Simulation summary

| formula | case | functional | remark | result |
|---|---|---|---|---|
| Si0.5Ge0.5(100), with OH on each dimer's Si and H on its Ge, on alternate sides of the row | reaction Ge-H* + Ru(tmm)(CO)3 → Ge-Ru(CO)3(tmm·H)* (Ru(tmm)(CO)3 = tricarbonyl(trimethylenemethane)ruthenium), 1.22 nm² cell | optB88-vdW//r2SCAN+rVV10 | r2SCAN+rVV10 missed its lab check on barriers; one random arrangement of the alloy | Ea from the adsorbed state 1.61 eV; ΔETS (vs. separated reactants) 0.87 eV |
| hydroxylated monoclinic ZrO2(-111), with 4.5 bridging OH per nm², carrying the product of O-H* + MoOF4 → O-MoOF3* + HF | reaction MoOF3* + H2 → MoHF3(OH)*, 1.33 nm² cell | HSE06-D3(BJ)//r2SCAN+rVV10 | not checked against measurements; includes a rearrangement of the surface | Ea from the adsorbed state 1.48 eV |
| Ge(100)-(2×1), with one H on each dimer atom | reaction Ge-H* + Hf(NMe2)4 → Ge-Hf(NMe2)3* + HNMe2 (Hf(NMe2)4 = tetrakis(dimethylamido)hafnium), 1.28 nm² cell | r2SCAN+rVV10 | this method missed its lab check on barriers | Ea from the adsorbed state 0.28 eV; ΔETS (vs. separated reactants) -0.42 eV |
| clean (100)-oriented TiN surface | reaction Ru(tmm)(CO)3 → Ru(tmm)(CO)2* + CO* (Ru(tmm)(CO)3 = tricarbonyl(trimethylenemethane)ruthenium) at a full inhibitor layer of acetone (bound by acetone → C3H5O* + ½ H2; 3.4 per nm²), 1.78 nm² cell | rev-vdW-DF2//r2SCAN+rVV10 | not checked against measurements; from a constrained structure, not a true saddle; its electronic state is in doubt | Ea from the adsorbed state 1.50 eV |
| methylated amorphous SiO2 (a model of SiOCH), with 2.8 Si-CH3 and 1.4 OH per nm² | reaction O-H* + Co(iPr-amd)2 → O-Co(iPr-amd)* + HiPr-amd (Co(iPr-amd)2 = bis(N,N'-diisopropylacetamidinato)cobalt), 1.45 nm² cell | HSE06-D3(BJ)//r2SCAN+rVV10 | r2SCAN+rVV10 missed its lab check on barriers; one patch of a glass that a learned potential made; the slab may have a lower form | Ea from the adsorbed state 0.19 eV; ΔETS (vs. separated reactants) -1.01 eV |
| bare c-TaN(100) (distorted) | reaction Ru(chd)(CO)3 → C9H7O3Ru* + H* (by C-H scission, on the surface's metal atoms; Ru(chd)(CO)3 = tricarbonyl(1,3-cyclohexadiene)ruthenium), 1.54 nm² cell | r2SCAN+rVV10 | this method missed its lab check on barriers; a structure isn't fully relaxed; other bonds change too; the ideal slab's distortion is peculiar to this cell | Ea from the adsorbed state 1.38 eV; ΔETS (vs. separated reactants) -1.90 eV |
| Cu (111), bare | reaction Si(OH)(OtBu)3 → Si(OtBu)3* + OH* (Si(OH)(OtBu)3 = tris(tert-butoxy)(hydroxy)silane), 1.48 nm² cell | RPBE//r2SCAN+rVV10 | r2SCAN+rVV10 missed its lab check on barriers | Ea from the adsorbed state 2.53 eV; ΔETS (vs. separated reactants) 3.32 eV |
| amorphous WO3 with 4.1 OH per nm² (a model of tungsten's native oxide), carrying the product of Mo(PhEt)2 → Mo(PhEt)* + PhEt | reaction Mo(PhEt)* + H2 → MoH(PhEt)* + H* (with that H on an atom that held the fragment), 1.46 nm² cell | r2SCAN+rVV10 | not checked against measurements; a higher saddle may lie on the way; a lower path may exist; a spin crossing wasn't calculated; one patch of a glass that a learned potential made; the precursor's own reaction is doubtful | Ea from the adsorbed state 1.10 eV; ΔETS (vs. separated reactants) 0.98 eV |
| a-MoO3 with 4.1 OH/nm² (Mo native oxide model) | reaction O-H* + Ru(EtCp)2 → O-Ru(EtCp)* + EtCpH (Ru(EtCp)2 = bis(ethylcyclopentadienyl)ruthenium) at a full inhibitor layer of ethanol (bound by EtOH + OH* → C2H5O* + H2O; 3.4 per nm²), less one molecule per cell,, 1.46 nm² cell | rev-vdW-DF2//r2SCAN+rVV10 | not checked against measurements; from a constrained structure, not a true saddle; one patch of a glass that a learned potential made; the adsorbed precursor is ionized, so this holds only at about one per cell | Ea from the adsorbed state 1.49 eV |
| clean (110)-oriented NiAl surface | reaction C4H9S* → C4H9* + S* at a full inhibitor layer of butanethiol (bound by BuSH → C4H9S* + ½ H2; 6.5 per nm²), 0.92 nm² cell | rev-vdW-DF2//r2SCAN+rVV10 | r2SCAN+rVV10 missed its lab check on layers' densities and losses | Ea 0.94 eV |
| Mo(110), with half a layer of O in threefold hollows (2×1) | reaction Ru(EtCp)2 → C14H17Ru* + H* (by C-H scission, on the surface's metal atoms; Ru(EtCp)2 = bis(ethylcyclopentadienyl)ruthenium), 1.12 nm² cell | RPBE//r2SCAN+rVV10 | r2SCAN+rVV10 missed its lab check on barriers | Ea from the adsorbed state 1.21 eV; ΔETS (vs. separated reactants) 1.74 eV |
| amorphous HfO2 surface with an OH density of 6.7 nm⁻² | reaction Si2H6 → SiH2(SiH3)* + H*, 1.19 nm² cell | optB88-vdW//r2SCAN+rVV10 | r2SCAN+rVV10 missed its lab check on barriers; a lower path may exist; one patch of a glass that a learned potential made; other bonds change too; the saddle may be that of another motion | Ea from the adsorbed state 1.10 eV; ΔETS (vs. separated reactants) 0.42 eV |
| bare (010) surface plane of NiSi (Pnma indexing, shortest cell edge along b) | reaction RuCp2 → C10H9Ru* + H* (by C-H scission; RuCp2 = bis(cyclopentadienyl)ruthenium), 1.13 nm² cell | r2SCAN+rVV10 | this method missed its lab check on barriers; a higher saddle may lie on the way; crowded by its periodic images; the adsorbed molecule has a nearly broken bond; the slab has a lower form | Ea from the adsorbed state 1.51 eV |
| W (110), bare | reaction C2H5S* + H2O → C2H6S + OH* at a full inhibitor layer of diethyl sulfide (bound by Et2S → C2H5S* + C2H5*; 2.7 per nm²), 1.48 nm² cell | r2SCAN+rVV10 | this method missed its lab check on layers' densities and losses; the reference surface relaxed to a lower form | Ea from the adsorbed state 0.72 eV; ΔETS (vs. separated reactants) 0.32 eV; reaction energy from the separated reactants to the adsorbed products 0.02 eV; overall energy change of reaction from isolated reactants to isolated products 1.75 eV; ΔEr for non-interacting reactants going to non-interacting products, with the surface annealed 1.40 eV; product desorption energy 1.73 eV |
| amorphous Ta2O5 with 4.7 OH per nm², carrying the product of O-H* + MoO2Br2 → O-MoO2Br* + HBr | reaction MoO2Br* + H2 → MoHO2* + HBr, 1.27 nm² cell | HSE06-D3(BJ)//r2SCAN+rVV10 | not checked against measurements; one patch of a glass that a learned potential made; the adsorbed and transition states count from slightly different forms of the surface; the precursor's own reaction is doubtful; the slab has a lower form | Ea from the adsorbed state 1.57 eV |
| 2×1 reconstruction of Si(100) with one OH and one H coadsorbed on each dimer and OH at the same end of every dimer in a row | reaction O-H* + Ru(tmm)(CO)3 → O-Ru(CO)3(tmm·H)* (Ru(tmm)(CO)3 = tricarbonyl(trimethylenemethane)ruthenium), 1.18 nm² cell | HSE06-D3(BJ)//r2SCAN+rVV10 | r2SCAN+rVV10 missed its lab check on barriers | Ea from the adsorbed state 1.11 eV; ΔETS (vs. separated reactants) 0.49 eV |
| Ru (0001), bare | reaction Co(iPr-amd)2 → Co(iPr-amd)* + iPr-amd* (Co(iPr-amd)2 = bis(N,N'-diisopropylacetamidinato)cobalt), 1.57 nm² cell | optB88-vdW//r2SCAN+rVV10 | r2SCAN+rVV10 missed its lab check on barriers; a higher saddle may lie on the way; crowded by its periodic images; the adsorbed molecule has a nearly broken bond | Ea from the adsorbed state 0.18 eV |
| amorphous Si2N2O (1.7 NH2/nm², 3.4 OH/nm², 3.4 NH/nm²) | reaction N-H* + Ru(dmbd)(CO)3 → N-Ru(CO)3(dmbd·H)* (Ru(dmbd)(CO)3 = tricarbonyl(2,3-dimethylbutadiene)ruthenium), 1.18 nm² cell | HSE06-D3(BJ)//r2SCAN+rVV10 | r2SCAN+rVV10 missed its lab check on barriers; a lower path may exist; its edge-sharing tetrahedra may be unusually reactive; one patch of a glass that a learned potential made; the slab has a lower form | Ea from the adsorbed state 1.99 eV; ΔETS (vs. separated reactants) 1.11 eV |
| OH-covered wurtzite CoO(0001) (5.7 bridging OH/nm²) as a model for the native oxide on Co | reaction O-H* + Ru(cymene)(chd) → O-Ru(chd)(cymene·H)* (Ru(cymene)(chd) = (1,3-cyclohexadiene)(p-cymene)ruthenium), 1.40 nm² cell | HSE06-D3(BJ)//r2SCAN+rVV10 | r2SCAN+rVV10 missed its lab check on barriers; a lower path may exist | Ea from the adsorbed state 2.22 eV; ΔETS (vs. separated reactants) 1.00 eV |
| OH/H2O-terminated GaN(0001), with OH on 3/4 and H2O on 1/4 of the topmost Ga atoms | reaction O-H* + MoCl5 → O-MoCl4* + HCl, 1.05 nm² cell | HSE06-D3(BJ)//r2SCAN+rVV10 | r2SCAN+rVV10 missed its lab check on barriers; a higher saddle may lie on the way; a lower, reacted state exists; includes a surface proton's move; other bonds change too; the polar slab has an unscreened field; the slab has a lower form | Ea from the adsorbed state 1.22 eV |
| disordered RuO2 layer on Ru(0001), with 3.8 OH per nm² (a model of ruthenium's native oxide) | reaction RuCp2 → C10H9Ru* + H* (by C-H scission; RuCp2 = bis(cyclopentadienyl)ruthenium), 1.57 nm² cell | r2SCAN+rVV10 | this method missed its lab check on barriers; a higher saddle may lie on the way; a lower path may exist; one patch of a glass that a learned potential made | Ea from the adsorbed state 1.76 eV; ΔETS (vs. separated reactants) 0.65 eV |
| 4H-SiC(0001), with one OH on each top Si atom | reaction O-H* + HfCp(NMe2)3 → O-Hf(C5H5)(NMe2)2* + HNMe2 (HfCp(NMe2)3 = (cyclopentadienyl)tris(dimethylamido)hafnium), 0.98 nm² cell | ωB97M-V//r2SCAN+rVV10 | r2SCAN+rVV10 missed its lab check on barriers; a higher saddle may lie on the way; on the hexagonally stacked one of this polytype's two terraces | Ea from the adsorbed state 0.29 eV; ΔETS (vs. separated reactants) -0.60 eV |
| β-Si3N4(0001) with 6.0 Si-H and 6.0 NH per nm² | reaction Si-H* + Ru(tmm)(CO)3 → Si-Ru(CO)3(tmm·H)* (Ru(tmm)(CO)3 = tricarbonyl(trimethylenemethane)ruthenium), 1.50 nm² cell | ωB97M-V//r2SCAN+rVV10 | r2SCAN+rVV10 missed its lab check on barriers; from a constrained structure, not a true saddle | Ea from the adsorbed state 2.68 eV; ΔETS (vs. separated reactants) 2.09 eV |
| Ir (111), bare | reaction Ru(EtCp)2 → Ru(EtCp)* + EtCp* (Ru(EtCp)2 = bis(ethylcyclopentadienyl)ruthenium), 1.02 nm² cell | r2SCAN+rVV10 | this method missed its lab check on barriers; a higher saddle may lie on the way; crowded by its periodic images; the adsorbed molecule has a nearly broken bond | Ea from the adsorbed state 0.57 eV |
| hydroxylated rutile SnO2(110), with 4.7 terminal OH and 4.7 bridging OH per nm² | reaction O-H* + MoCl5 → O-MoCl4* + HCl, 1.29 nm² cell | r2SCAN+rVV10 | this method missed its lab check on barriers; includes a surface proton's move; other bonds change too; sensitive to the slab's thickness; the saddle may be that of another motion | Ea from the adsorbed state 0.84 eV |
| amorphous TiO2 with 4.1 OH per nm², carrying the product of O-H* + RuCpEt(CO)2 → O-Ru(C5H5)(CO)2* + C2H6 | reaction Ru(C5H5)(CO)2* + H2 → RuH(C5H5)(CO)2* + H* (with that H on an atom that held the fragment), 1.46 nm² cell | r2SCAN+rVV10 | not checked against measurements; one patch of a glass that a learned potential made | Ea from the adsorbed state 1.31 eV; ΔETS (vs. separated reactants) 1.22 eV |
| (0001)-oriented wurtzite ZnO with a hydroxyl-terminated surface carrying 5.6 bridged OH groups/nm² | reaction O-H* + HfCp(NMe2)3 → O-Hf(C5H5)(NMe2)2* + HNMe2 (HfCp(NMe2)3 = (cyclopentadienyl)tris(dimethylamido)hafnium), 1.08 nm² cell | optB88-vdW//r2SCAN+rVV10 | r2SCAN+rVV10 missed its lab check on barriers; a lower path may exist; a lower, reacted state exists; includes a rearrangement of the surface; other bonds change too; the adsorbed molecule has a nearly broken bond; the polar slab has an unscreened field | Ea from the adsorbed state 0.12 eV |
| Co(0001) surface with a full monolayer of hydrogen adsorbed at fcc sites | reaction MoO2Cl2 → MoO2Cl* + Cl*, 0.84 nm² cell | RPBE//r2SCAN+rVV10 | r2SCAN+rVV10 missed its lab check on barriers; an unconfirmed saddle | Ea from the adsorbed state 2.09 eV; ΔETS (vs. separated reactants) 2.35 eV |
| amorphous InGaZnO4 surface with an OH density of 6.9 nm⁻² | reaction O-H* + RuCp2 → O-Ru(C5H5)* + CpH (RuCp2 = bis(cyclopentadienyl)ruthenium), 1.16 nm² cell | optB88-vdW//r2SCAN+rVV10 | r2SCAN+rVV10 missed its lab check on barriers; one patch of a glass that a learned potential made; the slab has a lower form | Ea from the adsorbed state 1.78 eV; ΔETS (vs. separated reactants) 0.71 eV |
| bare TiSi2(001) in the C54 phase | reaction C5H7O2* + H2 → Hacac + H* at a full inhibitor layer of acetylacetone (enol) (bound by Hacac → C5H7O2* + H*; 2.6 per nm²), 1.57 nm² cell | r2SCAN+rVV10 | this method missed its lab check on layers' densities and losses; from a constrained structure, not a true saddle; the slab has a lower form | Ea from the adsorbed state 0.95 eV; ΔETS (vs. separated reactants) 0.90 eV |